DFT results

Calculations on gaseous Ti(OtBu)2 (name: bis(tert-butoxo)titanium) with ωB97M-V without VV10//ωB97X-D3(BJ) yield a dipole moment of 0.21 D. Calculations on gaseous AlH(PH3) (name: hydrido(phosphine)aluminium) with ωB97M-V without VV10//ωB97X-D3(BJ) yield a dipole moment of 2.71 D. Calculations on an isolated pair of neutral Cl and Pd atoms (lowest electronic state found, positive if the Pd end is positive) with scalar-relativistic r2SCAN yield an electric dipole moment μ(r = 0.6 Å) of -0.25 D, an electric dipole moment μ(r = 0.7 Å) of -0.23 D, an electric dipole moment μ(r = 0.8 Å) of 0.84 D, an electric dipole moment μ(r = 0.9 Å) of 1.27 D, an electric dipole moment μ(r = 1 Å) of 1.77 D and an electric dipole moment μ(r = 1.1 Å) of 2.20 D. Calculations on a two-atom system of uncharged He and Na in free space (lowest state found, positive when the dipole vector (− to +) points toward Na) with scalar-relativistic r2SCAN yield an electric dipole moment μ(r = 1.2 Å) of -2.75 D, an electric dipole moment μ(r = 1.3 Å) of -2.82 D, an electric dipole moment μ(r = 1.4 Å) of -2.85 D, an electric dipole moment μ(r = 1.5 Å) of -2.84 D, an electric dipole moment μ(r = 1.6 Å) of -2.79 D and an electric dipole moment μ(r = 1.8 Å) of -2.60 D. With PBE0-D3(BJ), we obtain for gaseous Mo(OtBu)6 a dipole moment of 0.40 D, a highest occupied molecular orbital (HOMO) energy of -6.86 eV, a calculated HOMO-LUMO separation of 4.69 eV, an E<sub>ZPVE</sub> of 1985.4 kJ mol⁻¹, an absolute entropy at 298 K (standard state) of 983 J/(mol K) and a harmonic vibrational frequency of the most intense IR band of 983 cm⁻¹. Calculations on a two-atom system of uncharged Cr and W in free space (lowest state found, positive when the dipole vector (− to +) points toward W) with scalar-relativistic r2SCAN yield an electric dipole moment μ(r = 0.3 Å) of 0.48 D, an electric dipole moment μ(r = 0.35 Å) of 0.89 D, an electric dipole moment μ(r = 0.4 Å) of -0.50 D, an electric dipole moment μ(r = 0.45 Å) of -3.34 D, an electric dipole moment μ(r = 0.5 Å) of 0.99 D and an electric dipole moment μ(r = 0.6 Å) of 0.26 D. With ωB97M-V without VV10//ωB97X-D3(BJ), we obtain for gaseous ScBr2(NH2) (name: amidodibromoscandium) a dipole moment of 2.74 D. With ωB97M-V without VV10//ωB97X-D3(BJ), we obtain for gaseous V(SiH3)3 (name: tris(silyl)vanadium) a dipole moment of 4.25 D. Calculations on a two-atom system of uncharged Na and Zn in free space (lowest state found, positive when the dipole vector (− to +) points toward Zn) with scalar-relativistic r2SCAN yield an electric dipole moment μ(r = 1 Å) of -3.56 D, an electric dipole moment μ(r = 1.1 Å) of -3.67 D, an electric dipole moment μ(r = 1.2 Å) of -3.74 D, an electric dipole moment μ(r = 1.3 Å) of -3.80 D, an electric dipole moment μ(r = 1.4 Å) of -3.85 D and an electric dipole moment μ(r = 1.5 Å) of -3.90 D. With PBE0-D3(BJ), we obtain for gaseous BMe2(NC4H8) (NC4H8: pyrrolidino) a dipole moment of 1.66 D, a highest occupied molecular orbital (HOMO) energy of -6.69 eV, a calculated HOMO-LUMO separation of 6.46 eV, an E<sub>ZPVE</sub> of 520.0 kJ mol⁻¹, an absolute entropy at 298 K (standard state) of 395 J/(mol K) and a harmonic vibrational frequency of the most intense IR band of 1506 cm⁻¹. With ωB97X-D3(BJ), we obtain for gaseous Ru(OSi(OH)3)Cp a dipole moment of 1.90 D. Calculations on gaseous CoCl2(thf) (thf: tetrahydrofuran) with PBE0-D3(BJ) yield a dipole moment of 6.88 D, a highest occupied molecular orbital (HOMO) energy of -7.54 eV, a calculated HOMO-LUMO separation of 4.99 eV, an E<sub>ZPVE</sub> of 318.7 kJ mol⁻¹, an absolute entropy at 298 K (standard state) of 445 J/(mol K) and a harmonic vibrational frequency of the most intense IR band of 909 cm⁻¹.